Calculated properties

Calculations on TlAuS2 (P4bm) with r2SCAN yield a net moment of 0.0 μB/atom.
With r2SCAN, we obtain for monoclinic Hf20 S12 Sr1 (No. 10) a net moment of 0.0 μB/atom.
Calculations on orthorhombic Ag1 Cd1 Re2 Ti3 (No. 65) with revTPSS yield a net moment of 0.0 μB/atom.
Calculations on hexagonal B12 In2 Ti7 (No. 187) with PBEsol yield a net moment of 0.0 μB/atom.
With r2SCAN, we obtain for trigonal ordered Cs₀.₇₅Rb₀.₂₅Sc₃Hf₂N₆ (No. 164) a net moment of 0.0 μB/atom.
With r2SCAN, we obtain for tetragonal Bi4 O12 Si2 Ti1 (No. 122) a net moment of 0.0 μB/atom.
With r²SCANh, we obtain for La8Ga16O35Se (C2) a net moment of 0.0 μB/atom.
Calculations on hexagonal Hf4 In1 N2 Pb2 (No. 194) with r2SCAN yield a net moment of 0.0 μB/atom.
Calculations on trigonal Gd1 O1 (No. 156) with r2SCAN (remark: the magnetic order is undecided) yield a net moment of 1.4 μB/atom.
With r2SCAN, we obtain for cubic Co2 N1 Ta4 (No. 227) a net moment of 0.4 μB/atom.
With r2SCAN, we obtain for cubic Cr1 V2 W1 (No. 225) a net moment of 0.0 μB/atom.
Calculations on orthorhombic Cs2 Mn1 Se2 (No. 49) with r²SCAN+rVV10 yield a net moment of 0.0 μB/atom.
Calculations on MgIn10Se10S6 (R3m) with r2SCAN yield a net moment of 0.0 μB/atom.
Calculations on Mg2Rh2PtBi (P4/nmm) with r2SCAN yield a net moment of 0.0 μB/atom.
With r²SCAN+rVV10, we obtain for rock salt ThSe a net moment of 0.0 μB/atom.
Calculations on monoclinic As3 Cs2 Na3 Se1 W1 (No. 14) with r2SCAN yield a net moment of 0.0 μB/atom.
Calculations on Mo2Zn (P21/m) with r2SCAN yield a net moment of 0.0 μB/atom.
Calculations on monoclinic Cu1 Nb1 O3 (No. 12) with r²SCAN+U+rVV10 yield a net moment of 0.0 μB/atom.
With r2SCAN, we obtain for monoclinic Ac1 Al1 Ca1 Hf1 O6 (No. 4) a net moment of 0.0 μB/atom.
With r2SCAN, we obtain for orthorhombic Pt1 Y3 (No. 62) a net moment of 0.1 μB/atom.
With r2SCAN, we obtain for tetragonal Al1 Cu1 Pd2 (No. 139) a net moment of 0.0 μB/atom.
Calculations on C15 LaNi₂ with r2SCAN yield a net moment of 0.0 μB/atom.
Calculations on orthorhombic Be1 Mg1 O4 Sn1 (No. 62) with HSE06 yield a net moment of 0.0 μB/atom.
Calculations on tetragonal Ag2 Rb1 Se2 (No. 123) with PBEsol yield a net moment of 0.0 μB/atom.